{"formula": "m-ZrO2", "case": "(Mg_Zr + H_i) complex, charge 0, spin 1/2, about C1 symmetry, nucleus: Zr with 7 O at 2.05 to 2.31 Å, 2.12 Å from the atom with the most spin", "xc": "DD-PBE0 on HSE06 geometries", "remark": "this charge is never the stable one", "C_Q(⁹¹Zr) [MHz]": -21.9, "spin density integrated over the atom's Voronoi cell [electrons]": -0.009}